Calculated properties

the reaction Ru(tmm)(CO)3* → Ru(CO)3* + tmm* on Ru(0001) precovered with 7.5 H per nm² (1.59 nm² cell, tmm: trimethylenemethane) was studied in r²SCAN+rVV10//rev-vdW-DF2 (remark: the same calculation in rev-vdW-DF2 missed its lab check on clean surfaces' barriers; DFT didn't follow the whole path; the clean surface's value is doubtful), where its TS energy shift, covered minus clean surface, gas-referenced equals 0.35 eV.

the gas-phase dissociative ionization e⁻ + ZnMeI → ZnI + CH3⁺ + 2 e⁻ was studied in CCSD(T)//ωB97X-D3(BJ) (remark: not checked against measurements), where its reaction threshold energy from thermochemistry at 0 K equals 12.96 eV.

An In atom (neighbours O at 2.00, 2.18, 2.21 and 2.22 Å; nearest metal In at 3.03 Å; 2.19 Å from the defect) with the most spin in its sphere at an O vacancy (charge +1; the missing O was bonded to 2 In and 2 Zn; nearest metals In at 2.2 Å, Zn at 2.4 Å, In at 2.5 Å, Zn at 2.6 Å and Ga at 3.7 Å) in low-density amorphous InGaZnO$_4$ (5.24 g/cm³) was studied in HSE06 on r²SCAN geometries (remark: a learned potential made the glass; this form is never the stable one in HSE06), where its s-orbital spin population in the atom's PAW sphere equals 0.090 electrons, its p contribution to the atom's net spin in its projector augmented-wave (PAW) sphere equals 0.052 electrons and its d-projected spin population within the atomic PAW sphere equals 0.006 electrons.

Si$_2$Cl$_6$ adsorption on clean P4_2/mnm SnO$_2$(110) (coverage 0.78 per nm², reacted: split into SiOCl3 (with O from the surface, unbound), SiCl2 (on O) and Cl (on Sn), 1 Si-Si and 1 Si-Cl bonds opened) was studied in r²SCAN+rVV10 (remark: not checked against measurements; electrons probably enter the slab's conduction band, so it's sensitive to the cell and method; depends on the slab's thickness; other products may be lower), where its energy of reactive adsorption from the gas phase, negative for exothermic adsorption equals -5.22 eV.

Within ωB97M-V//ωB97X-D3(BJ), the gas-phase ion-pair formation e⁻ + Si(OtBu)3 → Si(OtBu)2⁺ + OtBu⁻ + e⁻ (remark: not checked against measurements) is found to have a reaction threshold energy from thermochemistry at 0 K of 8.99 eV.

w-Al$_{0.75}$Sc$_{0.25}$N:(Si,C) with Si substituting 2.08% of cations and C substituting 2.08% of anions (zero pressure, one Al$_{35}$Sc$_{12}$SiCN$_{47}$ SQS, single-domain state) was studied in HSE06 hybrid DFT (remark: not checked against measurements), where its stiffness coefficient C11 equals 335 GPa, its stiffness coefficient C12 equals 150 GPa, its stiffness coefficient C13 equals 130 GPa, its stiffness coefficient C33 equals 243 GPa and its stiffness coefficient C44 equals 109 GPa.

Within HSE06 hybrid DFT, wurtzite Zn$_{0.67}$Mg$_{0.33}$O with yttrium substituted on 8.33% of cation sites and a compensating cation-vacancy concentration of 4.17% of cation sites (cell and ions relaxed to zero stress, single Zn$_{26}$Mg$_{16}$Y$_4$O$_{48}$ SQS cell) (remark: not checked against measurements) is found to have a κ$_⊥$ (static, perpendicular to c, fixed strain) of 8.36 and a low-frequency dielectric constant for E ∥ c, clamped cell of 10.57.

Within DFT (PBEsol), wurtzite GaN co-doped with Ca (8.33% of cation sites) and Hf (8.33% of cation sites) (zero pressure, one Ga$_{40}$Ca$_4$Hf$_4$N$_{48}$ SQS, single-domain state) (remark: not checked against measurements) is found to have a stiffness coefficient C11 of 283 GPa, a stiffness coefficient C12 of 127 GPa, a stiffness coefficient C13 of 104 GPa, a stiffness coefficient C33 of 283 GPa and a stiffness coefficient C44 of 75 GPa.

TiBr$_4$* → TiBr$_3$* + Br* on Si-terminated C54-TiSi$_2$(111) with 17.6 Ti/nm² preadsorbed (slab cell with a surface area of 1.36 nm²) was studied in harmonic transition-state theory on optB88-vdW//rev-vdW-DF2 (remark: the same calculation in rev-vdW-DF2 missed its lab check on clean surfaces' barriers; the program warned about an electronic state; it may split as it lands; may be too fast, as any rise to the separated fragments isn't counted), where its log10(k$_f$/s⁻¹) at 200 °C equals 11.6, its log10(k$_f$/s⁻¹) at 300 °C equals 11.8 and its log10(k$_f$/s⁻¹) at 400 °C equals 11.9.

A C atom (bonded to 2 O and C, and to Ru of the surface) of intact adsorbed EtCOOH on bare RuAl(110) surface (at a coverage of 1.00/nm²) was studied in r²SCAN ΔSCF on r²SCAN+rVV10 geometries (remark: its lab check passed, but had no case like this), where its binding energy E$_b$ of the carbon 1s level with respect to the Fermi energy after calibration to one experimental line equals 286.64 eV.

Diffusion of interstitial fluorine in tantalum(IV) carbide in Fm$\bar{3}$m (stable configuration: substitutional F on the C sublattice plus the ejected C atom) was studied in r²SCAN+rVV10 + harmonic transition-state theory on rescaled r²SCAN geometries and vibrations (remark: not checked against measurements; one saddle of the network is mostly a move of host atoms, with an assumed prefactor; most of the impurity would be trapped at vacancies, so a measured diffusivity would be lower), where its log₁₀ D (D in m²/s) at 100 °C equals -24.2, its log₁₀ D (D in m²/s) at 400 °C equals -17.0, its log₁₀ D (D in m²/s) at 800 °C equals -13.7, its apparent activation energy of the diffusion coefficient at 400 °C equals 1.19 eV and its log10 D$_0$ (D$_0$ in m²/s, T = 400 °C) equals -8.1.

dissociation of adsorbed SiCl$_2$F into adsorbed SiCl$_2$ and an adsorbed F atom on Ni-terminated δ-Ni$_2$Si(100) (axes b < a < c) was studied in r²SCAN+rVV10//rev-vdW-DF2 (remark: the same calculation in rev-vdW-DF2 missed its lab check), where its E$_a$ from the adsorbed reactant equals 1.12 eV.

an isolated Al⁰–Zr⁰ atom pair (head-on approach along the lowest potential curve found, at the stated c.m. energy) was studied in scalar-relativistic r²SCAN (remark: not checked against measurements; r2SCAN's free Zr atom has a configuration that isn't the lowest in CCSD(T)), where its minimum approach distance at an energy of 1 eV equals 1.968 angstrom, its minimum approach distance at an energy of 3 eV equals 1.816 angstrom, its minimum approach distance at an energy of 10 eV equals 1.568 angstrom, its minimum approach distance at an energy of 30 eV equals 1.305 angstrom and its minimum approach distance at an energy of 100 eV equals 1.015 angstrom.

Within PBE0-D3(BJ)//ωB97X-D3(BJ), the formation of the RuHF⁺/H⁻ ion pair in electron collisions with free RuH$_2$F molecules (remark: not checked against measurements; a species has a lower, rearranged form) is found to have a reaction threshold energy from thermochemistry at 0 K of 10.59 eV.

A Cl atom (bonded to Hf, and to Hf of the surface; one of 2 alike) of intact adsorbed HfCl4 on (001) facet of monoclinic-phase HfO$_2$, fluorinated to 7.6 bridging F per nm² (at a coverage of 0.95/nm²) was studied in HSE06 ΔSCF on r²SCAN+rVV10 geometries (remark: not checked against measurements; one of several forms of this termination; the surface is metastable, as it has a lower form), where its Cl 2p3/2 CLS vs. Hf-bonded Cl in gas-phase HfCl$_4$ equals -1.35 eV.

tetragonal (P42/nmc) Hf$_{0.5}$Zr$_{0.5}$O$_2$ doped with 6.25 at.% Si (cation basis) (coherent with the (111) plane of the polar phase at -2% biaxial strain, in its own most stable orientation, one SQS supercell (Hf$_{15}$Zr$_{15}$Si$_2$O$_{64}$)) was studied in DFT-LDA (remark: not checked against measurements; the tetragonal cell is distorted, and is tetragonal only on average), where its ⟨ε$_∞$⟩ equals 5.19.

ZrO$_2$:La,Ta (12.5 and 12.5 cat%, respectively) in the monoclinic P21/c phase (cell and ions relaxed to zero stress, single Zr$_{24}$La$_4$Ta$_4$O$_{64}$ SQS cell) was studied in HSE06 on r²SCAN+rVV10 geometries (remark: not checked against measurements), where its computed band-gap energy (counting any defect levels) equals 4.80 eV.

Within r²SCAN on r²SCAN+rVV10 geometries, a C atom (bonded to H, N and 2 C; one of 2 alike) of intact adsorbed SiH3(NiPr2) on bare NiAl(110) surface (at a coverage of 1.08/nm²) (remark: partly dissociated, with a bond stretched by over 18%; the hole is probably overscreened in this small cell) is found to have a Bader charge on core-ionised C, counting the hole's positive charge of -0.71 e and a screening electrons gained by the adsorbate with the core hole (Bader count, which overstates charge transfer) of 0.46.

The reaction O-H* + HfCl4 → O-HfCl3* + HCl at a full inhibitor layer of (dimethylamino)trimethylsilane (bound by SiMe3(NMe2) + H* → SiC3H9* + C2H7N; 3.0 per nm²) on hydroxylated ($\bar{1}$11) surface of monoclinic ZrO$_2$, with 4.5 bridging OH groups per nm² (in-plane cell area 1.33 nm²) was studied in ωB97M-V//r²SCAN+rVV10 (remark: not checked against measurements; a higher saddle may lie on the way; from a constrained structure, not a true saddle; the true top may be higher), where its apparent activation energy relative to the separated reactants equals 0.43 eV, its E$_a$ from the adsorbed state equals 0.83 eV and its change in transition-state energy due to the inhibitor (inhibited − uninhibited, most favorable site on each) equals 2.84 eV.

gaseous SeO2Br (name: bromodioxoselenium) was studied in B2GP-PLYP-D3(BJ)//ωB97X-D3(BJ) (remark: not checked against measurements), where its vertical IP equals 11.45 eV, its IP_ad (cation rearranges during geometry optimization) equals 8.96 eV, its vertical electron affinity EA_v equals 3.94 eV, its adiabatic electron affinity (AEA) equals 4.51 eV and its negative-ion vertical detachment energy equals 4.68 eV.

The reaction O-H* + RuCpEt(CO)2 → O-RuEt(CO)2* + CpH (RuCpEt(CO)2 = dicarbonyl(cyclopentadienyl)(ethyl)ruthenium) at a full inhibitor layer of acetic acid (bound by AcOH + OH* → C2H3O2* + H2O; 0.7 per nm²) on methylated amorphous SiO$_2$ with 2.8 Si-CH$_3$/nm² and 1.4 OH/nm² (model of SiOCH) (in-plane cell area 1.45 nm²) was studied in r²SCAN+rVV10 (remark: not checked against measurements; one patch of a glass that a learned potential made; the slab may have a lower form), where its apparent activation energy relative to the separated reactants equals 1.18 eV, its E$_a$ from the adsorbed state equals 1.78 eV, its change in transition-state energy due to the inhibitor (inhibited − uninhibited, most favorable site on each) equals 0.66 eV, its reaction energy from the separated reactants to the adsorbed products equals 0.91 eV and its energy of the separated products relative to the separated reactants equals 1.95 eV.

MoCl$_5$ adsorbed on the hydrogen-terminated Si$_{0.5}$Ge$_{0.5}$(100) surface with a (2×1) dimer reconstruction and a single H on each dimer atom (adsorbed as the whole molecule, 0.82 per square nanometre) was studied in rev-vdW-DF2//r²SCAN+rVV10 (remark: not checked against measurements; one random arrangement of the alloy; a bond of the surface opens), where its adsorption energy (negative if bound) equals -0.79 eV.

Within r²SCAN+rVV10, Mo(C6H6)2 adsorbed on Cu$_2$O(100) surface bearing 5.6 bridging OH groups per nm², representing the native oxide of copper (in-plane cell area 1.43 nm²) is found to have a nearest-neighbour distance from the molecule's H to surface Cu of 2.48 angstrom and a net Bader charge of the adsorbed molecule of 0.02 e.

The reaction Si-C + H2 → Si-H + H-C of one molecule with one Si-C bond in silicon oxycarbide (amorphous, 9 at% C, 0 at% H, model formula Si$_{42}$C$_{10}$O$_{64}$) (lowest value found among bonds of this type) was studied in r²SCAN on r²SCAN+rVV10 geometries (remark: barely checked against measurements; the glass is a bond-switching model; probably about 0.2 eV too low, to judge by coupled cluster on molecules), where its TS energy (relative to the isolated molecule and bare glass) equals 1.55 eV.

Within LAK on r²SCAN geometries, an O atom (bonded to 2 In and 1 Zn; 3.79 Å from the defect) at interstitial H (charge -1; as a hydroxyl; nearest metals Zn at 2.4 Å, Zn at 2.5 Å, Zn at 2.5 Å, Ga at 2.7 Å and In at 2.8 Å) in amorphous mixed oxide of indium, gallium and zinc in the atomic proportions 5:1:6 (remark: such values missed their lab check; a learned potential made the glass; it may ionize in a larger cell; metals trap two of the electrons, and in HSE06 such forms are almost never as stable as charge +1; includes a lasting rearrangement of the glass) is found to have a ¹⁷O NMR quadrupolar coupling parameter C_Q of 3.95 MHz.

gaseous GaMe3(C2H4) (name: (ethylene)trimethylgallium) was studied in binary-encounter-Bethe (BEB) theory on Hartree-Fock orbitals with an ωB97M-V threshold (remark: not checked against measurements), where its Maxwellian EII rate coefficient at kT_e = 2 eV equals 5e-16 m³/s, its Maxwellian EII rate coefficient at kT_e = 3 eV equals 3.8e-15 m³/s, its Maxwellian EII rate coefficient at kT_e = 5 eV equals 2.4e-14 m³/s and its Maxwellian EII rate coefficient at kT_e = 10 eV equals 1.2e-13 m³/s.

Within r2SCAN meta-GGA, a Ga atom (bonded to 4 O at 1.83 to 1.94 Å) in amorphous mixed oxide of indium, gallium and zinc in the atomic proportions 4:2:3 (defect-free quenched configuration #5) (remark: such values missed their lab check; a learned potential made the glass) is found to have a quadrupole interaction constant C_Q of the ⁷¹Ga nucleus of 15.7 MHz and a η (EFG) of 0.68.

gaseous Ir(allyl)(CO) (name: (allyl)(carbonyl)iridium) was studied in ωB97X-D3(BJ), where its center-to-ligand d$_{min}$(Ir–C) equals 1.863 angstrom, its maximum centre-to-ligand Ir–C distance equals 2.204 angstrom and its C-Ir-allyl angle equals 132 degrees.

Within optB86b-vdW on r²SCAN geometries, vacancy-mediated migration of platinum in hafnium(III) nitride in Fm$\bar{3}$m (substituting for N, as a complex with a vacant N site) (remark: not checked against measurements) is found to have a vacancy–solute binding energy, positive for attraction of 0.06 eV.

Within PW6B95-D3(BJ)//ωB97X-D3(BJ), the pre-reactive complex for gas-phase ligand exchange between MoBr$_4$ and Al(CH$_3$)$_2$Cl to form MoBr$_3$Cl and Al(CH$_3$)$_2$Br (2S+1 = 3) (remark: not checked against measurements) is found to have an enthalpy relative to the separated reactants at 298 K of -37.5 kJ mol⁻¹.

Within r2SCAN meta-GGA, Cl substituting for Al at the metastable form of the coincidence interface of RuAl(110) with O-terminated α-quartz SiO2(0001) (most compressed Al site substituted (one solute per 1.26 nm²), 10:6 commensurate cells, misorientation 0°, SiO$_2$ strains 1.1% and -1%) (remark: not checked against measurements; an idealized interface, with no sites tried inside the SiO2; the partner has distorted; the clean interface may be only metastable; may not be fully relaxed; the host has moments that may be an artifact; the interface was relaxed in a higher electronic state) is found to have an energy of the segregated solute minus that of the solute on a substitutional site in bulk RuAl of -0.66 eV.

Within HSE06 on r²SCAN+rVV10 geometries, Ga/Nb co-doped tetragonal ZrO$_2$ (P42/nmc) with 6.25% Ga and 6.25% Nb on the cation sites (cell and ions relaxed to zero stress, single Zr$_{28}$Ga$_2$Nb$_2$O$_{64}$ SQS cell) (remark: not checked against measurements) is found to have an E$_{HOMO}$ − E$_{HOMO}$(polar Pca2_1 phase), anion-aligned of -0.07 eV and an E$_{CBM}$ − E$_{CBM}$(polar Pca21 phase), aligned at the anions of -0.04 eV.